| Crystal | System | Theory | Remark | Breaking I-H bond distance at the TS [Å] | Absolute value of the transition-state imaginary frequency, frozen slab [cm-1] | Bader charge on the adsorbate in the transition state (net) [e] | E_ZPE(TS) − E_ZPE(IS) [eV] |
|---|---|---|---|---|---|---|---|
| HI(a) → H(a) + I(a) on the Ru(0001) surface predosed with oxygen to a coverage of 11.8 atoms/nm² | supercell area of 1.02 nm² | rev-vdW-DF2 | the saddle is mainly another motion than the bond's breaking | 1.71 | 490 | 0.18 | -0.06 |
| the reaction HI* → H* + I* on Ir(111) precovered with 1.9 hfac per nm² | 1.61 nm² cell, hfac: hexafluoroacetylacetonate | rev-vdW-DF2 | the saddle is mainly another motion than the bond's breaking | 1.68 | 300 | 0.30 | -0.04 |